DFT results

crystal  symmetry  theory  result  experiment
W4Re3Ru  Im-3m, no. 229  HSE  mass density 19.05 g cm⁻³; energy above the lowest-energy combination of other phases 148 meV atom⁻¹  -
YTh2H6  P-62m, no. 189  r²SCAN  mass density 8.47 g cm⁻³; energy above the lowest-energy combination of other phases 214 meV atom⁻¹; cohesive energy per atom 3.77 eV atom⁻¹; density of states at the Fermi level 0.39 per eV per atom  -
GeSi2As3  P6_3/mcm, no. 193  r2SCAN+rVV10  mass density 4.23 g cm⁻³; energy above the lowest-energy combination of other phases 18 meV atom⁻¹; cohesive energy per atom 3.89 eV atom⁻¹  -
Zr4C3Cl2  P-3m1, no. 164  r²SCAN  mass density 5.33 g cm⁻³; energy above the lowest-energy combination of other phases 11 meV atom⁻¹; cohesive energy per atom 6.75 eV atom⁻¹; density of states at the Fermi level 0.16 per eV per atom  -
Fe7Ga  Im-3m, no. 229  r²SCAN  mass density 8.03 g cm⁻³; energy above the lowest-energy combination of other phases -5 meV atom⁻¹; cohesive energy per atom 4.51 eV atom⁻¹; density of states at the Fermi level 0.39 per eV per atom  -
SbAsO4  P2_1/m, no. 11  r2SCAN+rVV10  mass density 4.94 g cm⁻³; energy above the lowest-energy combination of other phases 30 meV atom⁻¹; cohesive energy per atom 4.29 eV atom⁻¹  -
TlNbO2F2  Pc, no. 7  r2SCAN+rVV10  mass density 6.65 g cm⁻³; cohesive energy per atom 5.51 eV atom⁻¹  -
Ti4N3  C2/m  r²SCAN  mass density 5.12 g cm⁻³; energy above the lowest-energy combination of other phases -1 meV atom⁻¹; density of states at the Fermi level 0.48 per eV per atom  -
TbScSe2  C2/m, no. 12  r²SCAN  mass density 6.77 g cm⁻³; energy above the lowest-energy combination of other phases 33 meV atom⁻¹; density of states at the Fermi level 0.53 per eV per atom  -
B2O3  Imm2, no. 44  r²SCAN  mass density 3.14 g cm⁻³; energy above the lowest-energy combination of other phases 60 meV atom⁻¹; cohesive energy per atom 6.66 eV atom⁻¹  B2O3 (amorphous, vitreous): density = 1.844 g/cm³ (298 K); B2O3 (phase not stated): cohesive energy = 3145.7 kJ/mol, or 6.5206 eV per atom (298 K, standard enthalpy of atomisation)
CaPb2SnSe4  P4/mmm, no. 123  r2SCAN+rVV10  mass density 6.63 g cm⁻³; energy above the lowest-energy combination of other phases 22 meV atom⁻¹; cohesive energy per atom 3.84 eV atom⁻¹; density of states at the Fermi level 0.00 per eV per atom  -
NiGa  P6/mmm, no. 191  r²SCAN  mass density 7.68 g cm⁻³; energy above the lowest-energy combination of other phases -5 meV atom⁻¹; cohesive energy per atom 4.14 eV atom⁻¹; density of states at the Fermi level 0.37 per eV per atom  -
NaSrGe2O6  Fm-3m, no. 225  r2SCAN+rVV10  mass density 5.50 g cm⁻³; energy above the lowest-energy combination of other phases 158 meV atom⁻¹; cohesive energy per atom 4.83 eV atom⁻¹; density of states at the Fermi level 0.30 per eV per atom  -
PtInTe  Pbca  r2SCAN+rVV10  mass density 10.64 g cm⁻³; energy above the lowest-energy combination of other phases -23 meV atom⁻¹; cohesive energy per atom 4.30 eV atom⁻¹; density of states at the Fermi level 0.04 per eV per atom  -
PrRe2SiC  Cmcm, no. 63  r²SCAN  mass density 11.38 g cm⁻³; energy above the lowest-energy combination of other phases -30 meV atom⁻¹; density of states at the Fermi level 0.47 per eV per atom  -
Mg12HfV4O18  P2/m  r2SCANh  mass density 4.70 g cm⁻³; energy above the lowest-energy combination of other phases 31 meV atom⁻¹  -
Dy4Mg2HfZrO12  P-1, no. 2  r2SCAN+rVV10  mass density 8.04 g cm⁻³; energy above the lowest-energy combination of other phases 34 meV atom⁻¹  -
AuIn4Te2  P-3m1, no. 164  r2SCAN+rVV10  mass density 7.23 g cm⁻³; energy above the lowest-energy combination of other phases 145 meV atom⁻¹; cohesive energy per atom 3.00 eV atom⁻¹; density of states at the Fermi level 0.39 per eV per atom  -
D019 Ti3In  P63/mmc  GGA-PBEsol  mass density 6.15 g cm⁻³; density of states at the Fermi level 0.76 per eV per atom  -
Cs3VTe3S  Pnma, no. 62  r2SCAN+rVV10  mass density 4.33 g cm⁻³; energy above the lowest-energy combination of other phases 43 meV atom⁻¹; cohesive energy per atom 3.35 eV atom⁻¹  -
CaV4O10  Pmm2, no. 25  r2SCAN+U  mass density 3.45 g cm⁻³; energy above the lowest-energy combination of other phases 39 meV atom⁻¹  -
K4GeTe4  P-43n, no. 218  r2SCAN+rVV10  mass density 3.51 g cm⁻³; energy above the lowest-energy combination of other phases 3 meV atom⁻¹; cohesive energy per atom 2.94 eV atom⁻¹  -
Si2O3Br2  C2  r²SCAN  mass density 2.87 g cm⁻³; energy above the lowest-energy combination of other phases 39 meV atom⁻¹; cohesive energy per atom 5.16 eV atom⁻¹  -
LiCaZn12  Fm-3c, no. 226  DFT-LDA  mass density 6.86 g cm⁻³; energy above the lowest-energy combination of other phases -8 meV atom⁻¹; density of states at the Fermi level 0.18 per eV per atom  -
NdLu3Ti4O14  R32  GGA-PBEsol  mass density 7.01 g cm⁻³; energy above the lowest-energy combination of other phases 28 meV atom⁻¹  -
MnNb2O6  P42/mnm  r2SCAN+U  mass density 5.27 g cm⁻³; energy above the lowest-energy combination of other phases 39 meV atom⁻¹  MnNb2O6 (manganocolumbite, Pbcn): density = 5.28 g/cm³
La3RhO  Pnma, no. 62  r²SCAN  mass density 7.39 g cm⁻³; energy above the lowest-energy combination of other phases 28 meV atom⁻¹; cohesive energy per atom 5.60 eV atom⁻¹; density of states at the Fermi level 0.69 per eV per atom  -
B-type Sc2O3  C2/m  r²SCAN  mass density 4.14 g cm⁻³; energy above the lowest-energy combination of other phases 66 meV atom⁻¹; cohesive energy per atom 7.11 eV atom⁻¹  density = 4.163 g/cm³ (monoclinic); Sc2O3 (Ia-3): cohesive energy = 7.07 eV per atom (heats of formation)
Mg7TiNbO6N3  P3m1  r²SCAN  mass density 4.33 g cm⁻³; energy above the lowest-energy combination of other phases 37 meV atom⁻¹; cohesive energy per atom 5.50 eV atom⁻¹; density of states at the Fermi level 0.09 per eV per atom  -
BeGa2GeN4  I-4  r2SCAN+rVV10  mass density 5.64 g cm⁻³; energy above the lowest-energy combination of other phases 18 meV atom⁻¹; cohesive energy per atom 4.90 eV atom⁻¹  -
ZnSb2  Pna2_1, no. 33  r²SCAN  mass density 5.49 g cm⁻³; energy above the lowest-energy combination of other phases 10 meV atom⁻¹; cohesive energy per atom 2.27 eV atom⁻¹  -
Hf4Ta3Mo4Os  C2/m  r²SCAN  mass density 13.76 g cm⁻³; energy above the lowest-energy combination of other phases 2 meV atom⁻¹; cohesive energy per atom 6.91 eV atom⁻¹; density of states at the Fermi level 0.52 per eV per atom  -